Calculated properties

1. hydroxylated m-HfO<sub>2</sub>(-111) with 2.3 terminal and 2.3 bridging OH groups per nm², band of the symmetric Hf-O stretch of OH bonded to two Hf (mixed with the bend of OH bonded to two Hf; Hf-O stretch of OH bonded to two Hf; 2 modes per cell) at the reacting site after the step O-H* + HfCl4 → O-HfCl3* + HCl, 1.3 nm² cell: r2SCAN+rVV10 (remark: the product may have lower forms; less sure, as it couples to atoms that were held) band composition (share of the assigned motion) 49 %
2. AlN(10-10) with NH<sub>2</sub> and H coadsorbed one per site on all first-layer Al and N atoms respectively, band of the bend of NH bonded to Al and Hf (mixed with the Al-N stretch of NH2 bonded to Al; the lower in wavenumber of 2 such; one mode per cell) at the reacting site after the step N-H* + HfCl4 → N-HfCl3* + HCl, 0.9 nm² cell: DFT-PBEsol (remark: not checked against measurements; the product may have lower forms; rough, from few k-points) integrated IR absorption intensity per cell, summed over both in-plane polarisations 71 km/mol
3. surface reaction Ir(acac)(CO)<sub>2</sub>(ads) → Ir(CO)<sub>2</sub>(ads) + acac(ads) on Ir(100), acac: acetylacetonate: RPBE//rev-vdW-DF2 (remark: it probably has a faster way to split; only an estimate, as no saddle converged) forward barrier E<sub>a</sub>,fwd, referenced to the adsorbed reactant 0.53 eV, transition-state energy relative to the gas-phase reactant -0.51 eV
4. MgZnSe2 (P-4m2), Zr on Zn's site, an ordered alloy: DFT-HSE06 minimum Zr–Se interatomic distance in charge state +2 2.54 Å, displacement of Zr from the lattice site in charge state +2 0.01 Å, minimum Zr–Se interatomic distance in charge state +1 2.60 Å, displacement of Zr from the lattice site in charge state +1 0.01 Å, minimum Zr–Se interatomic distance in charge state 0 2.66 Å, displacement of Zr from the lattice site in charge state 0 0.01 Å
5. Cp adsorbed on Al-terminated D023-ZrAl3(110): optB88-vdW//rev-vdW-DF2 (remark: the same calculation in rev-vdW-DF2 missed its lab check) formation energy (reference species: CH<sub>4</sub>(g), H<sub>2</sub>(g)) 4.82 eV
6. β-Si<sub>3</sub>N<sub>4</sub>(0001) (NH<sub>2</sub>: 6.0 nm⁻², NH: 6.0 nm⁻²), band of the Si-C stretch of CH3 bonded to Si (mixed with the symmetric Si-N stretch of NH bonded to two Si; one mode per cell) at the reacting site after the step N-H* + SiMe3Cl → N-SiMe3* + HCl, 1.5 nm² cell: DFT-PBEsol (remark: not checked against measurements; the product may have lower forms; less sure, as it couples to atoms that were held; rough, from few k-points) integrated IR absorption intensity per cell, summed over both in-plane polarisations 74 km/mol
7. monoclinic ZrO<sub>2</sub> (No. 14), substitutional aluminum impurity at the zirconium site neighboring a substitutional tantalum impurity at the zirconium site, charge -1, spin 1/2, about C1 symmetry, nucleus: O with 1 Ta at 2.02 Å and 2 Zr at 2.12 to 2.14 Å, 2.02 Å from the atom with the most spin: PBEsol on HSE06 geometries isotropic hyperfine interaction with the oxygen-17 nucleus 2.58 MHz, anisotropic ¹⁷O hyperfine coupling constant b (A∥ = a + 2b) -2.15 MHz, nuclear quadrupole coupling constant of ¹⁷O -1.32 MHz, atomic spin population (Voronoi partitioning) 0.021 electrons
8. polar Pca2₁ HfO<sub>2</sub> containing Y on 12.5% of cation sites together with compensating O-site vacancies on 3.12% of O sites, (001) film at -2% biaxial strain, one quasi-random Hf28Y4O62 cell: DFT-r2SCAN (remark: not checked against measurements) tr(ε^S)/3 (static, relative) 21.3, static dielectric constant normal to the film at fixed strain 24.3, average high-frequency dielectric constant ε<sub>∞</sub> 4.58, ε<sub>a</sub> at fixed strain (static, long axis) 18.6, κ along b (static, fixed strain) 20.9, clamped static relative permittivity along the polar axis c 24.3
9. 4H-SiC (P63mc), Be on Si's site, 4H polytype, charge -1, Cs symmetry, local vibrational mode: the highest of 3, in a phonon gap: DFT-r2SCAN (remark: its lab check passed, but had no case like this) harmonic vibrational wavenumber 710 cm^-1
10. OH-terminated α-cristobalite SiO<sub>2</sub>(101) with 4.9 OH nm⁻² as single silanols, reaction O-Al(OH)(OiPr)* + H2O → O-Al(OH)2* + iPrOH (co-reactant's ligand exchange; following O-H* + AlMe2(OiPr) → O-AlMe(OiPr)* + CH4 and then O-AlMe(OiPr)* + H2O → O-Al(OH)(OiPr)* + CH4; the grafted Al is bonded to one O and one OH of the surface), 1.63 nm² cell: transition-state theory on rev-vdW-DF2//r2SCAN+rVV10 (remark: r2SCAN+rVV10 missed its lab check on barriers; the products lie above the transition state) log10 k for the surface reaction of the adsorbed reactant (k in s⁻¹, 100 °C) 10.0, log10 k for the surface reaction of the adsorbed reactant (k in s⁻¹, 200 °C) 10.6, log10 k for the surface reaction of the adsorbed reactant (k in s⁻¹, 300 °C) 10.9, log10 k for the surface reaction of the adsorbed reactant (k in s⁻¹, 400 °C) 11.2
11. Cl atom migration along the coincidence-matched Rh(111)/TiN(111) heterointerface with Ti-terminated TiN, matched at 16:13 surface cells, rotated by 13.9°, TiN strained by -0.4% and -0.4%: RPBE (remark: the same calculation in r2SCAN missed its lab check; an idealized interface) Cl–V pair migration energy along [-101] (Rh sites) 2.65 eV, Cl–V pair migration energy along [1-21] (Rh sites) 2.65 eV, E<sub>m</sub>^[-101] (Cl interstitial/interstitialcy) 1.79 eV, E<sub>m</sub>^[1-21] (Cl interstitial/interstitialcy) 1.79 eV
12. amorphous InGaZnO<sub>4</sub> with a low mass density of 4.75 g cm⁻³, O atom (bonded to 1 Ga and 2 Zn; to 1 In, 1 Ga and 2 Zn without the defect; 3.29 Å from the defect) at two interstitial H from a split H2 (charge 0; as one H on metal and a hydroxyl; the metals nearest to either H are Zn at 1.6 Å, Ga at 2.5 Å, Zn at 2.5 Å, Ga at 3.2 Å and In at 3.7 Å): LAK on r2SCAN geometries (remark: such values missed their lab check; a learned potential made the glass) oxygen-17 quadrupolar coupling C_Q 3.38 MHz
13. reaction CO* → C* + O* on Si-terminated HfSi(210) (axes b < c < a): rev-vdW-DF2 (remark: the surface itself rearranges) breaking C-O bond distance at the TS 1.73 Å, ν‡ (magnitude of the imaginary frequency, fixed slab) 422 cm^-1, net atomic Bader charges summed over the adsorbate in the transition state -2.66 e, ZPE(TS) − ZPE(reactant state) -0.05 eV
14. IrAl (No. 221), vacancy-assisted molybdenum migration, on Al's site, paired with a vacancy of Al: DFT-r2SCAN (remark: not checked against measurements; the ideal crystal is unstable in this method; activation energies built on it missed their lab check) migration barrier in all three dimensions 3.68 eV, highest saddle-point energy for solute jumps, relative to the most stable solute–vacancy pair 3.68 eV
15. bare InP(110), surface P atom (bonded to 3 In, and to W of the adsorbate; 0.3 Å below the adsorbate-free surface's top heavy atom) beside the adsorbed product of the step WF6 → WF5* + F*, coverage 0.68 per nm²: r2SCAN ΔSCF on r2SCAN+rVV10 geometries (remark: its lab check passed, but had no case like this; the product may have lower forms) P 2p3/2 initial-state shift vs. the substrate line 0.14 eV
16. wz-GaN:Be,Si with 4.17% Be and 4.17% Si as percentages of all cation sites, stress-free, one quasi-random Ga44Be2Si2N48 cell, lowest unconstrained path found for polarization reversal in 48 formula units: r2SCAN+rVV10 average volume per cation in the transition-state structure 22.65 Å3, c/a ratio at the transition state 1.650, computed E<sub>gap</sub> (at the transition state) 2.38 eV
17. RhAl (No. 221), substitutional rhenium impurity at the rhodium site: DFT-r2SCAN net Bader charge of rhenium -3.07 e, Re magnetic moment 0 Bohr magnetons, relaxation volume 1.4 Å3, nearest Re–Al separation 2.56 Å, nearest Re–Rh separation 3.02 Å
18. the second transition state in the aqueous cleavage of the Si-N bond of Si(OH)3-NH2 (a cluster model of silicon nitride) by HF2⁻, 2 further explicit waters, etchant at 1 mol/L, associative path; at this point: Si-N breaks: ωB97M-V/SMD//B3LYP-D4 Si-N WBO (bond to leaving group) 0.14, net atomic charge of the silicon centre from intrinsic atomic orbitals 1.95 e, IAO charge q(N) of the leaving atom -0.85 e
19. gas-phase dissociation CoEt(CO)4⁻ (rearranged) → Co(CO)4⁻ + C2H5: ωB97M-V//ωB97X-D3(BJ) (remark: not checked against measurements; far from the other functionals; the double hybrid and the other functionals disagree) ΔE of dissociation at 0 K 0.20 eV
20. GaN, substitutional oxygen impurity at the nitrogen site neighboring hydrogen in an interstitial position, net spin 0 μB at charge +2 and 1 μB at charge +1, in a metastable form at charge +2: r2SCAN + one-dimensional multiphonon theory with HSE06 coupling (remark: one charge is never the lowest (negative U); the pair isn't bound at some charges; other routes probably dominate; such values missed their lab check badly, and real capture can be far faster) hole capture cross section by direct multiphonon emission at room temperature for the defect in charge state +1 1.1e-24 cm²
21. surface decomposition of CH<sub>3</sub>CH(CH<sub>3</sub>)NCHCH<sub>3</sub>* to CH<sub>3</sub>CH(CH<sub>3</sub>)NCCH<sub>3</sub>* + H* on the Al termination of NiAl(100): r2SCAN+rVV10//rev-vdW-DF2 (remark: not checked against measurements) ΔE<sub>r</sub> (each adsorbed species calculated separately) -0.08 eV
22. La<sub>2</sub>O<sub>3</sub> on HfO<sub>2</sub> (both amorphous), O atom (bonded to 3 La at 2.29 to 2.57 Å; 2.2 Å from the defect's centre; 5.2 Å into the amorphous La2O3 from the interface) at an O vacancy (charge +2; 3.5 Å into the amorphous La2O3 from the interface) in a stack: DFT-HSE06 (remark: one small model of the interface; includes a wider rearrangement of the stack) IAO-derived net atomic charge q(O) in the ground state -0.77 e
23. reaction Zn(C<sub>2</sub>H<sub>5</sub>)(acac)* → Zn(acac)* + C<sub>2</sub>H<sub>5</sub>* on Co(0001), acac: acetylacetonate: optB88-vdW//rev-vdW-DF2 (remark: the same calculation in rev-vdW-DF2 missed its lab check) transition-state energy relative to the gas-phase reactant -1.51 eV
24. amorphous SiOCN with 11 at.% H (Si<sub>40</sub>O<sub>40</sub>N<sub>18</sub>C<sub>10</sub>H<sub>14</sub> model), reaction Si-C + HBr → Si-Br + H-C of one molecule with one Si-C bond, at one 2.03 Å bond picked for a low transition state, with the attacked Si bonded to 1 O, 1 N and 2 C, and the leaving C to 4 Si at angles of 99°, 115° and 116° to the bond: PBE0-D3(BJ) on r2SCAN+rVV10 geometries (remark: the same calculation in r2SCAN+rVV10 missed its lab check on reaction energies; the glass is a bond-switching model) reaction energy relative to the gas-phase molecule and the pristine glass (negative = exothermic) -0.08 eV
25. non-crystalline In-Zn oxide of metal composition In:Zn = 2:1, In atom (bonded to 6 O at 2.14 to 2.42 Å), defect-free, quenched sample 8: DFT-r2SCAN (remark: such values missed their lab check, which had only other elements; a learned potential made the glass) nuclear quadrupole interaction constant C_Q(¹¹⁵In) 214 MHz, EFG asymmetry parameter η 0.81
26. gas-phase dissociative ionization e⁻ + YCl2(OiPr) → YCl(OiPr) + Cl⁺ + 2 e⁻: CCSD(T)//ωB97X-D3(BJ) (remark: not checked against measurements) thermodynamic threshold energy at 0 K 18.20 eV
27. reaction of Si(OH)<sub>2</sub>F-NHSiH<sub>3</sub> (cluster model of silicon nitride) with HO<sub>2</sub>⁻ in water that cleaves the Si-N bond of the cluster while leaving the O-O bond of HO<sub>2</sub>⁻ intact, 3 further explicit waters, etchant at 1 mol/L, associative path: PBE0-D3(BJ)/SMD//B3LYP-D4 (remark: this method missed its lab check; in ωB97M-V/SMD it lies below a neighboring minimum, so is no barrier from that side) ΔG of TS2 vs. separated reactants (H transfer, 25 °C) 3.9 kJ mol⁻¹
28. CH<sub>3</sub>C(CH<sub>3</sub>)N adsorbed on the Al/Cu-terminated (001) surface of η2-CuAl, indexed with b < c < a: rev-vdW-DF2 (remark: this method missed its lab check) formation energy taking CH<sub>4</sub>(g), NH<sub>3</sub>(g) and H<sub>2</sub>(g) as reference states 1.56 eV
29. a bilayer of α-In2Se3-type Ga2Te3 (fourfold side down) in AbBcA AcCbA stacking, sites lettered from the bottom, anions in capitals: rev-vdW-DF2 (remark: not checked against measurements; rough, as the gap is nearly or fully closed; a layer's own planes slip at some shifts, so it may keep its form only by symmetry) electrostatic potential offset between vacuum plateaus (top minus bottom) -827.5 mV
30. interstitial O near the interface of amorphous HfO2 on amorphous Al2O3, 1.8 Å into the amorphous HfO2 from interface 1, bonded to 2 Al + 1 O at charge +2, bonded to 4 Al at charge -2: HISS (remark: one site in one model; the defect moves or rebonds away from this site; its depth differs with its charge; the same calculation in HSE06 missed its lab check) thermodynamic transition level ε(+2/0) relative to the valence band maximum of amorphous HfO<sub>2</sub> 1.05 eV
31. crystalline AlSb (F-43m) containing 6.25 Se_Sb impurities per hundred Sb sites (1.1×10²¹ cm⁻³), periodic array of neutral dopants, at the undoped r2SCAN+rVV10 lattice, no spin-orbit coupling: LAK on r2SCAN geometries (remark: not checked against measurements) height of the Fermi level above the conduction band bottom for rigid-band doping of the pure crystal to the same free-electron density 0.259 eV, N(E<sub>F</sub>) of the undoped host with rigid bands filled to the same electron concentration 7.8e+21 per eV per cm³
32. AlI3 adsorbed on Al/Sc-terminated Al3Sc(111) precovered with 2.5 (MeCp) per nm², 2.03 nm² cell: RPBE//rev-vdW-DF2 (remark: the same calculation in rev-vdW-DF2 missed its lab check on clean surfaces; the surface itself rearranges; it may split as it lands; may include a further rebuilding of the surface) surface binding energy of the adsorbate, E<sub>b</sub> (negative if bound) 0.43 eV